DFT results

DFT (r2SCAN) run on Ta6LiC6F2 in No. 115 finished: energy given off on taking up solid Cu = 0.00 eV per Cu atom, mass that the first step takes up as Cu = 0.0 %
DFT (r2SCAN) run on Zr4Sc5N10 in No. 12 finished: energy given off on taking up solid Cu = 0.00 eV per Cu atom, mass that the first step takes up as Cu = 0.0 %
DFT (r2SCAN) run on Zr2KN3 in No. 164 finished: energy given off on taking up solid Cu = 0.00 eV per Cu atom, mass that the first step takes up as Cu = 0.0 %
DFT (r2SCAN) run on Ta7C6Bi2 in No. 164 (remark: the crystal is unstable) finished: energy given off on taking up solid Cu = 0.09 eV per Cu atom